Calculated properties

In-Ga-Zn oxide (amorphous, 1:2:1 metal atomic ratio), Ga atom (bonded to 4 O; 2.77 Å from the defect) at interstitial H (charge +1; as a hydroxyl; nearest metals Ga at 2.4 Å, Ga at 2.8 Å, Ga at 2.8 Å, Zn at 2.8 Å and Ga at 2.9 Å) by HSE06 on r2SCAN geometries (remark: such values missed their lab check; a learned potential made the glass; includes a lasting rearrangement of the glass) => quadrupole coupling C_Q of ⁷¹Ga -6.7 MHz
amorphous Ga-Zn oxide (Ga:Zn = 1:1), Ga atom (bonded to 4 O; 1.97 Å from the defect) at an O vacancy (charge +2; the missing O was bonded to 2 Ga and 1 Zn; nearest metals Ga at 2.0 Å, Ga at 2.1 Å, Zn at 2.5 Å, Ga at 3.3 Å and Ga at 3.4 Å) by HSE06 on r2SCAN geometries (remark: such values missed their lab check; a learned potential made the glass) => quadrupole coupling C_Q of ⁷¹Ga 39.7 MHz
In-Ga-Zn oxide (amorphous, 3:2:1 metal atomic ratio), Ga atom (bonded to 4 O; 3.57 Å from the defect) at an O vacancy holding one H (charge +1; as H on metal; the missing O was bonded to 1 In, 1 Ga and 2 Zn; nearest metals In at 2.0 Å, Zn at 2.1 Å, Zn at 2.3 Å, Ga at 2.5 Å and In at 3.6 Å) by HSE06 on r2SCAN geometries (remark: such values missed their lab check; a learned potential made the glass; includes a lasting rearrangement of the glass) => quadrupole coupling C_Q of ⁷¹Ga 15.4 MHz
In-Ga-Zn oxide (amorphous, 2:1:3 metal atomic ratio), Ga atom (neighbours O at 1.84, 1.87 and 1.88 Å; H at 1.55 Å; nearest metal Zn at 3.04 Å; 1.55 Å from the defect) at interstitial H (charge -1; as H on metal; nearest metals Ga at 1.6 Å, Zn at 1.9 Å, Zn at 3.1 Å, In at 3.2 Å and In at 3.3 Å) by HSE06 on r2SCAN geometries (remark: such values missed their lab check; a learned potential made the glass; usually not the lowest form at this charge; includes a lasting rearrangement of the glass) => quadrupole coupling C_Q of ⁷¹Ga -16.8 MHz, field-gradient asymmetry η 0.15
non-crystalline Ga-Zn oxide of metal composition Ga:Zn = 1:5, Ga atom (bonded to 4 O; 3.97 Å from the defect) at interstitial H (charge -1; as H on metal; nearest metals Zn at 1.7 Å, Zn at 1.8 Å, Zn at 2.8 Å, Zn at 3.3 Å and Zn at 3.4 Å) by HSE06 on r2SCAN geometries (remark: such values missed their lab check; a learned potential made the glass; usually not the lowest form at this charge) => quadrupole coupling C_Q of ⁷¹Ga 13.6 MHz
non-crystalline In-Ga oxide of metal composition In:Ga = 1:5, Ga atom (bonded to 5 O; 3.56 Å from the defect) at interstitial H (charge -1; as H on metal; nearest metals Ga at 1.5 Å, Ga at 2.7 Å, Ga at 2.9 Å, In at 3.2 Å and Ga at 3.3 Å) by HSE06 on r2SCAN geometries (remark: such values missed their lab check; a learned potential made the glass; usually not the lowest form at this charge; includes a lasting rearrangement of the glass) => quadrupole coupling C_Q of ⁷¹Ga -17.9 MHz
non-crystalline Ga-Zn oxide of metal composition Ga:Zn = 1:2, Ga atom (bonded to 5 O at 1.87 to 2.04 Å), defect-free, quenched sample 4 by r2SCAN meta-GGA (remark: such values missed their lab check; a learned potential made the glass) => quadrupole coupling C_Q of ⁷¹Ga -7.5 MHz, field-gradient asymmetry η 0.86
non-crystalline Ga-Zn oxide of metal composition Ga:Zn = 5:1, Ga atom (bonded to 4 O; 3.89 Å from the defect) at interstitial H (charge -1; as H on metal; nearest metals Ga at 1.6 Å, Ga at 2.6 Å, Ga at 2.7 Å, Ga at 2.8 Å and Zn at 2.9 Å) by HSE06 on r2SCAN geometries (remark: such values missed their lab check; a learned potential made the glass; usually not the lowest form at this charge) => quadrupole coupling C_Q of ⁷¹Ga 10.6 MHz
In-Ga-Zn oxide (amorphous, 2:3:1 metal atomic ratio), Ga atom (bonded to 5 O at 1.83 to 2.10 Å), defect-free, quenched sample 8 by HSE06 on r2SCAN geometries (remark: such values missed their lab check; a learned potential made the glass) => quadrupole coupling C_Q of ⁷¹Ga -26.7 MHz
non-crystalline In-Ga oxide of metal composition In:Ga = 3:1, Ga atom (bonded to 4 O; to 5 O without the defect; 2.10 Å from the defect) at an O vacancy (charge +2; the missing O was bonded to 2 In and 2 Ga; nearest metals Ga at 2.0 Å, Ga at 2.1 Å, In at 2.6 Å, In at 2.7 Å and In at 3.6 Å) by LAK on r2SCAN geometries (remark: such values missed their lab check; a learned potential made the glass) => quadrupole coupling C_Q of ⁷¹Ga -14.7 MHz
In-Ga-Zn oxide (amorphous, 1:3:6 metal atomic ratio), Ga atom (bonded to 5 O; to 4 O without the defect; 3.80 Å from the defect) at interstitial H (charge -1; as H on metal; nearest metals Zn at 1.6 Å, Zn at 1.7 Å, Zn at 2.9 Å, Zn at 3.1 Å and Zn at 3.2 Å) by LAK on r2SCAN geometries (remark: such values missed their lab check; a learned potential made the glass; usually not the lowest form at this charge; includes a lasting rearrangement of the glass) => quadrupole coupling C_Q of ⁷¹Ga 15.7 MHz
In-Ga-Zn oxide (amorphous, 1:4:1 metal atomic ratio), Ga atom (bonded to 4 O; 3.83 Å from the defect) at an O vacancy holding two H (charge 0; as two H on metals; the missing O was bonded to 3 Ga and 1 Zn; nearest metals Ga at 1.7 Å, Ga at 2.0 Å, Ga at 2.4 Å, Zn at 2.7 Å and Ga at 3.5 Å) by LAK on r2SCAN geometries (remark: such values missed their lab check; a learned potential made the glass) => quadrupole coupling C_Q of ⁷¹Ga 14.1 MHz
a-Ga2O3, Ga atom (neighbours O at 1.83, 1.84 and 1.92 Å; H at 1.60 Å; nearest metal Ga at 3.06 Å; 1.6 Å from the defect) at an O vacancy holding two H (charge +2; as one H on metal and a hydroxyl; the missing O was bonded to 3 Ga; nearest metals Ga at 1.9 Å, Ga at 2.3 Å, Ga at 2.5 Å, Ga at 2.7 Å and Ga at 2.9 Å) by LAK on r2SCAN geometries (remark: such values missed their lab check; a learned potential made the glass; the sign means little, as η is near 1) => quadrupole coupling C_Q of ⁷¹Ga 22.4 MHz, field-gradient asymmetry η 0.96
non-crystalline Ga-Zn oxide of metal composition Ga:Zn = 2:1, Ga atom (bonded to 4 O at 1.80 to 1.90 Å) (the lower in coupling of 2 such), defect-free, quenched sample 6 by HSE06 on r2SCAN geometries (remark: such values missed their lab check; a learned potential made the glass) => quadrupole coupling C_Q of ⁷¹Ga -24.7 MHz
In-Ga-Zn oxide (amorphous, 3:1:1 metal atomic ratio), Ga atom (bonded to 4 O; 2.85 Å from the defect) at an O vacancy holding one H (charge -1; as H on metal; the missing O was bonded to 3 In and 1 Zn; nearest metals In at 2.0 Å, Zn at 2.2 Å, In at 2.3 Å, In at 2.3 Å and Ga at 3.0 Å) by LAK on r2SCAN geometries (remark: such values missed their lab check; a learned potential made the glass; it may ionize in a larger cell; metals trap two of the electrons, and in HSE06 such forms are almost never as stable as charge +1; includes a lasting rearrangement of the glass) => quadrupole coupling C_Q of ⁷¹Ga 17.5 MHz
non-crystalline In-Ga oxide of metal composition In:Ga = 1:1, Ga atom (bonded to 5 O; 3.74 Å from the defect) at an O vacancy (charge +2; the missing O was bonded to 3 Ga; nearest metals Ga at 2.0 Å, Ga at 2.2 Å, Ga at 2.3 Å, Ga at 3.2 Å and In at 3.5 Å) by r2SCAN meta-GGA (remark: such values missed their lab check; a learned potential made the glass; the sign means little, as η is near 1) => quadrupole coupling C_Q of ⁷¹Ga 20.9 MHz, field-gradient asymmetry η 0.97
non-crystalline In-Ga oxide of metal composition In:Ga = 1:2, Ga atom (bonded to 4 O at 1.78 to 1.93 Å), defect-free, quenched sample 6 by r2SCAN meta-GGA (remark: such values missed their lab check; a learned potential made the glass) => quadrupole coupling C_Q of ⁷¹Ga 18.3 MHz, field-gradient asymmetry η 0.81
In-Ga-Zn oxide (amorphous, 1:3:2 metal atomic ratio), Ga atom (bonded to 4 O; 3.56 Å from the defect) at an O vacancy (charge +2; the missing O was bonded to 2 In, 1 Ga and 1 Zn; nearest metals Zn at 2.2 Å, In at 2.3 Å, In at 2.3 Å, Ga at 2.9 Å and Ga at 3.2 Å) by r2SCAN meta-GGA (remark: such values missed their lab check; a learned potential made the glass; the sign means little, as η is near 1) => quadrupole coupling C_Q of ⁷¹Ga -17.7 MHz, field-gradient asymmetry η 0.97